Q: What does r2SCAN meta-GGA give for SnIn₂SrO₆ (R3̄, rhombohedral) (at 600 K)?
A: The lattice component of thermal conductivity (κl) is 4.1 W/m-K, the monoisotopic lattice thermal conductivity is 4.1 W/m-K, the lattice thermal conductivity at a grain size of 100 nm is 3.0 W/m-K, the thermal diffusivity due to phonons is 1.6 mm²/s, the isochoric volumetric heat capacity is 2.50 MJ/(m³ K) and the mode-heat-capacity-weighted average anharmonic linewidth as a percentage of frequency is 3.5.

Task: estimate the r2SCAN meta-GGA result for Ga₂FeSe₄ (I4̄, tetragonal) (remark: without LO-TO splitting).
Answer: highest Γ-point phonon frequency 247 1/cm

Task: estimate the r2SCAN meta-GGA result for RuTbSr₂O₆ (P2₁/c, monoclinic) (at 300 K).
Answer: a-axis lattice thermal conductivity 3.0 W/m-K, κ_lat (b axis) 3.0 W/m-K and κ_lat (c axis) 3.0 W/m-K

Q: What does r²SCAN+rVV10 give for Pb₂NaRbAs₂ (P3m1, trigonal) (at 300 K)?
A: The lattice component of thermal conductivity (κl) is 1.4 W/m-K, the monoisotopic lattice thermal conductivity is 1.4 W/m-K, the lattice thermal conductivity at a grain size of 100 nm is 1.0 W/m-K, the thermal diffusivity due to phonons is 1.1 mm²/s, the isochoric volumetric heat capacity is 1.29 MJ/(m³ K) and the mode-heat-capacity-weighted average anharmonic linewidth as a percentage of frequency is 3.5.